First-principles data

r2SCANh run on SrCa(O2)2 (C2) finished: static dielectric constant = 8.1
DFT-HSE06 run on rhombohedral BiInTe₂ (No. 166) finished: net magnetic moment = 0.00 μB per atom